Calculated properties

At the HSE12s level, Ni5In2 (Cccm) shows a V/N of 13.2 Å3/atom.